Task: estimate the LDA on r²SCAN+rVV10 geometries result for an isolated slab with 6 metal-atom layers built from bulk P42/nmc HfO2 in the (101) orientation (indexed on a 3.6 × 3.6 × 5.2 Å cell, bare, doped with 1 Zr for Hf per 45 Å² cell, dopants in the middle layers) (remark: not checked against measurements; the doped film is only metastable).
Answer: solution energy (taking up monoclinic ZrO2 and giving off monoclinic HfO2) -0.058 eV per Zr and absolute difference in vacuum-level step between the doped and undoped films 0.00 eV